Task: estimate the DFT-r2SCAN result for strontium on the magnesium site in magnesium monoxide (on 1 of 27 sublattice sites).
Answer: lattice parameter a 4.245 Å, mean dopant-site bond length (CN = 6) 2.299 Å and relative change in volume per atom 3.608 %

Q: What does DFT-r2SCAN give for Pb₄S₃Se in Cmmm, orthorhombic?
A: The lattice parameter a is 8.521 Å, the cell parameter along the b axis is 12.05 Å and the lattice parameter c is 4.262 Å.

Q: What does DFT-r2SCAN give for silicon on the gallium site in Al₃As₂GaSb₂ in P4̄m2, tetragonal (on 1 of 4 sublattice sites)?
A: The lattice parameter a is 4.199 Å, the lattice parameter c is 11.74 Å, the mean dopant-site bond length (CN = 4) is 2.611 Å and the relative change in volume per atom is 0.019 %.

Task: estimate the DFT-r2SCAN result for gold on the cobalt site (16-fold site) in Co₅Zr in F4̄3m, cubic (on 1 of 20 sublattice sites).
Answer: lattice parameter a 6.752 Å, mean dopant-site bond length (CN = 16) 2.852 Å and relative change in volume per atom 1.599 %